DFT results

Calculations on InSb3SSe5 (space group Cm) with PET-OMAD-S+D3(BJ) (machine-learned potential) yield a shear modulus (Hill average) of 22.67 GPa, a Young's modulus (Hill average) of 58.79 GPa, a highest zone-centre vibration of the computed cell of 211.7 cm⁻¹ and a Poisson's ratio (Hill average) of 0.297.
Calculations on ordered Ga0.5Al0.5BN2 (space group Cm, monoclinic) with DFT-r2SCAN yield a formation energy of -0.91 eV/atom.
With DFT-HSE06, we obtain for Zn2BeSTeSe (space group C2, monoclinic) (remark: doubtful: it includes the strain energy of another functional's geometry) an energy of mixing from BeZn2SSe2 and BeZn2STe2 in the Imm2 structure of 8.991 meV/atom.
Calculations on HfMgK2Te4 (space group I-42m, tetragonal) with vdW-DF2 (remark: without LO-TO splitting) yield a highest zone-center phonon frequency of 233 cm-1.
Calculations on TiO2 (space group Ibam) with DFT-PBEsol yield a mean distance to the nearest neighbour of 1.805 Å, a lattice constant c of 10.07 Å and a mean distance from the Ti site to its 4 nearest neighbours of 1.807 Å.
Calculations on Sn2AuPd (space group P-3m1, trigonal) with DFT (LDA) (remark: doubtful) yield a mean Fermi velocity of 9.579 10⁵ m/s.
With rev-vdW-DF2, we obtain for AlBN2 (space group Cm, monoclinic) (-0.5% biaxial strain in the (010) plane) an energy relative to the unstrained cell of 0.709 meV/atom and a mean in-plane stress, positive in tension of -2.446 GPa.
With DFT (LDA), we obtain for AuScGe (space group F-43m, cubic) (+0.8% uniaxial strain along [111]) a calculated smallest direct gap of 0.989 eV.
With SevenNet-0 (machine-learned potential), we obtain for Hg6CdS7 (space group R3m, rhombohedral) a formation energy of -0.20 eV/atom.
Calculations on Hf2SiGeO8 (space group I-4m2) with rVV10 yield a formation energy of -3.06 eV/atom.
With AM05, we obtain for Pd2La2O5 (space group P4_2/m, tetragonal) a calculated band gap of 1.12 eV.
Calculations on ordered Cd0.8Mg0.2S (space group R3m, rhombohedral) with DFT-HSE06 yield a calculated band gap of 2.36 eV.